{"compound": "amorphous In-Zn oxide (In:Zn = 1:3)", "system": "Zn atom (bonded to 4 O; 2.77 Å from the defect) at an O vacancy holding one H (charge +1; as H on metal; the missing O was bonded to 2 In and 2 Zn; nearest metals Zn at 1.8 Å, Zn at 2.3 Å, In at 2.5 Å, In at 2.6 Å and Zn at 2.8 Å)", "method": "HSE06 on r²SCAN geometries", "remark": "such values missed their lab check; a learned potential made the glass; the sign means little, as η is near 1", "quadrupole coupling C_Q of ⁶⁷Zn [MHz]": -23.2}
{"compound": "amorphous gallium zinc oxide with an atomic Ga:Zn ratio of 1:2", "system": "Zn atom (bonded to 4 O at 1.91 to 2.00 Å), non-defective cell, melt-quench realization 2", "method": "r²SCAN with semicore states", "remark": "such values missed their lab check; a learned potential made the glass", "quadrupole coupling C_Q of ⁶⁷Zn [MHz]": -16.9}
{"compound": "amorphous indium zinc oxide with an atomic In:Zn ratio of 1:2", "system": "Zn atom (bonded to 4 O; 3.92 Å from the defect) at an O vacancy holding two H (charge 0; as two H on metals; the missing O was bonded to 4 In; nearest metals In at 2.3 Å, In at 2.6 Å, In at 2.6 Å, In at 2.8 Å and Zn at 3.0 Å)", "method": "LAK on r²SCAN geometries", "remark": "such values missed their lab check; a learned potential made the glass; the sign means little, as η is near 1", "quadrupole coupling C_Q of ⁶⁷Zn [MHz]": 15.9}
{"compound": "amorphous gallium zinc oxide with an atomic Ga:Zn ratio of 1:5", "system": "Zn atom (bonded to 4 O; 3.61 Å from the defect) at interstitial H (charge -1; as H on metal; nearest metals Zn at 1.7 Å, Zn at 1.8 Å, Zn at 2.6 Å, Zn at 3.3 Å and Zn at 3.3 Å)", "method": "HSE06 on r²SCAN geometries", "remark": "such values missed their lab check; a learned potential made the glass; usually not the lowest form at this charge", "quadrupole coupling C_Q of ⁶⁷Zn [MHz]": 27.5}
{"compound": "a-InGaZnO4", "system": "Zn atom (bonded to 5 O at 1.98 to 2.35 Å), non-defective cell, melt-quench realization 1", "method": "r²SCAN with semicore states", "remark": "such values missed their lab check; a learned potential made the glass", "quadrupole coupling C_Q of ⁶⁷Zn [MHz]": 16.8}
{"compound": "a-InGaZnO (In:Ga:Zn = 4:2:3)", "system": "Zn atom (bonded to 4 O; 3.49 Å from the defect) at an O vacancy holding one H (charge +1; as H on metal; the missing O was bonded to 1 In, 1 Ga and 2 Zn; nearest metals Ga at 1.7 Å, Zn at 2.1 Å, In at 2.5 Å, Zn at 2.8 Å and Zn at 3.5 Å)", "method": "r²SCAN", "remark": "such values missed their lab check; a learned potential made the glass", "quadrupole coupling C_Q of ⁶⁷Zn [MHz]": 4.9, "field-gradient asymmetry η": 0.80}
{"compound": "a-InGaZnO (In:Ga:Zn = 5:1:6)", "system": "Zn atom (bonded to 4 O at 1.93 to 2.03 Å), non-defective cell, melt-quench realization 1", "method": "r²SCAN", "remark": "such values missed their lab check; a learned potential made the glass", "quadrupole coupling C_Q of ⁶⁷Zn [MHz]": -14.0, "field-gradient asymmetry η": 0.65}
{"compound": "a-InGaZnO (In:Ga:Zn = 10:1:1)", "system": "Zn atom (bonded to 5 O at 2.00 to 2.34 Å), non-defective cell, melt-quench realization 3", "method": "HSE06 on r²SCAN geometries", "remark": "such values missed their lab check; a learned potential made the glass", "quadrupole coupling C_Q of ⁶⁷Zn [MHz]": -8.5}
{"compound": "amorphous In-Ga-Zn oxide (In:Ga:Zn = 3:1:2)", "system": "Zn atom (bonded to 4 O; 2.91 Å from the defect) at an O vacancy (charge 0; the missing O was bonded to 1 In, 1 Ga and 2 Zn; nearest metals Ga at 1.7 Å, In at 1.9 Å, Zn at 2.4 Å, Zn at 2.9 Å and Zn at 2.9 Å)", "method": "r²SCAN", "remark": "such values missed their lab check; a learned potential made the glass; includes a lasting rearrangement of the glass", "quadrupole coupling C_Q of ⁶⁷Zn [MHz]": 19.5, "field-gradient asymmetry η": 0.55}
{"compound": "amorphous In-Ga-Zn oxide (In:Ga:Zn = 1:2:1)", "system": "Zn atom (bonded to 4 O at 1.93 to 2.10 Å), defect-free, quenched sample 3", "method": "r²SCAN with semicore states", "remark": "such values missed their lab check; a learned potential made the glass", "quadrupole coupling C_Q of ⁶⁷Zn [MHz]": 21.8}
{"compound": "amorphous In-Ga-Zn oxide (In:Ga:Zn = 1:3:6)", "system": "Zn atom (bonded to 4 O; 2.52 Å from the defect) at interstitial H (charge +1; as a hydroxyl; nearest metals Zn at 2.5 Å, In at 2.5 Å, Zn at 2.8 Å, In at 2.8 Å and Zn at 2.8 Å)", "method": "LAK on r²SCAN geometries", "remark": "such values missed their lab check; a learned potential made the glass; the sign means little, as η is near 1", "quadrupole coupling C_Q of ⁶⁷Zn [MHz]": 27.9}
{"compound": "a-InGaZnO (In:Ga:Zn = 2:1:1)", "system": "Zn atom (bonded to 4 O; 2.95 Å from the defect) at an O vacancy holding one H (charge +1; as H on metal; the missing O was bonded to 2 In, 1 Ga and 1 Zn; nearest metals In at 2.1 Å, Zn at 2.2 Å, In at 2.2 Å, Ga at 2.5 Å and Zn at 3.0 Å)", "method": "HSE06 on r²SCAN geometries", "remark": "such values missed their lab check; a learned potential made the glass", "quadrupole coupling C_Q of ⁶⁷Zn [MHz]": 23.2}
{"compound": "amorphous In-Zn oxide (In:Zn = 1:5)", "system": "Zn atom (bonded to 5 O; to 4 O without the defect; 3.49 Å from the defect) at an O vacancy holding two H (charge +2; as one H on metal and a hydroxyl; the missing O was bonded to 3 In; nearest metals In at 2.1 Å, In at 2.2 Å, In at 2.9 Å, Zn at 3.5 Å and In at 3.6 Å)", "method": "HSE06 on r²SCAN geometries", "remark": "such values missed their lab check; a learned potential made the glass", "quadrupole coupling C_Q of ⁶⁷Zn [MHz]": 27.8}
{"compound": "a-InGaZnO (In:Ga:Zn = 1:3:2)", "system": "Zn atom (bonded to 4 O; 3.44 Å from the defect) at an O vacancy holding one H (charge +1; as H on metal; the missing O was bonded to 3 Ga and 1 Zn; nearest metals Ga at 1.8 Å, Ga at 2.2 Å, Ga at 2.3 Å, Zn at 2.3 Å and Ga at 2.9 Å)", "method": "LAK on r²SCAN geometries", "remark": "such values missed their lab check; a learned potential made the glass", "quadrupole coupling C_Q of ⁶⁷Zn [MHz]": 43.9}
{"compound": "a-InGaZnO (In:Ga:Zn = 1:1:4)", "system": "Zn atom (bonded to 4 O; 3.14 Å from the defect) at interstitial H (charge -1; as H on metal; nearest metals Zn at 1.7 Å, Zn at 1.8 Å, Zn at 2.4 Å, Zn at 2.6 Å and Zn at 2.6 Å)", "method": "LAK on r²SCAN geometries", "remark": "such values missed their lab check; a learned potential made the glass; usually not the lowest form at this charge", "quadrupole coupling C_Q of ⁶⁷Zn [MHz]": -21.5}
{"compound": "a-InGaZnO (In:Ga:Zn = 2:1:2)", "system": "Zn atom (bonded to 4 O; to 5 O without the defect; 2.46 Å from the defect) at interstitial H (charge -1; as a hydroxyl; nearest metals Zn at 2.5 Å, In at 2.6 Å, Ga at 2.6 Å, Zn at 2.6 Å and Zn at 2.7 Å)", "method": "HSE06 on r²SCAN geometries", "remark": "such values missed their lab check; a learned potential made the glass; it may ionize in a larger cell; metals trap two of the electrons, and in HSE06 such forms are almost never as stable as charge +1; the sign means little, as η is near 1", "quadrupole coupling C_Q of ⁶⁷Zn [MHz]": 22.2}
{"compound": "a-InGaZnO (In:Ga:Zn = 1:1:2)", "system": "Zn atom (bonded to 4 O; 3.83 Å from the defect) at interstitial H (charge -1; as H on metal; nearest metals Ga at 1.6 Å, Ga at 2.4 Å, In at 2.4 Å, Zn at 2.5 Å and Zn at 3.2 Å)", "method": "HSE06 on r²SCAN geometries", "remark": "such values missed their lab check; a learned potential made the glass; usually not the lowest form at this charge", "quadrupole coupling C_Q of ⁶⁷Zn [MHz]": 28.4}
{"compound": "amorphous gallium zinc oxide with an atomic Ga:Zn ratio of 1:1", "system": "Zn atom (bonded to 4 O; 3.23 Å from the defect) at an O vacancy holding one H (charge -1; as H on metal; the missing O was bonded to 2 Ga and 1 Zn; nearest metals Ga at 1.9 Å, Zn at 1.9 Å, Ga at 2.4 Å, Zn at 3.2 Å and Ga at 3.3 Å)", "method": "HSE06 on r²SCAN geometries", "remark": "such values missed their lab check; a learned potential made the glass; metals trap two of the electrons, and in HSE06 such forms are almost never as stable as charge +1", "quadrupole coupling C_Q of ⁶⁷Zn [MHz]": 27.8}
{"compound": "amorphous indium zinc oxide with an atomic In:Zn ratio of 5:1", "system": "Zn atom (bonded to 4 O; 2.95 Å from the defect) at interstitial H (charge -1; as H on metal; nearest metals In at 1.9 Å, In at 2.3 Å, Zn at 2.6 Å, Zn at 2.9 Å and In at 3.2 Å)", "method": "HSE06 on r²SCAN geometries", "remark": "such values missed their lab check; a learned potential made the glass; usually not the lowest form at this charge", "quadrupole coupling C_Q of ⁶⁷Zn [MHz]": 26.0}
{"compound": "amorphous indium zinc oxide with an atomic In:Zn ratio of 1:1", "system": "Zn atom (bonded to 4 O at 1.90 to 2.09 Å), non-defective cell, melt-quench realization 1", "method": "LAK on r²SCAN geometries", "remark": "such values missed their lab check; a learned potential made the glass; the sign means little, as η is near 1", "quadrupole coupling C_Q of ⁶⁷Zn [MHz]": -31.3}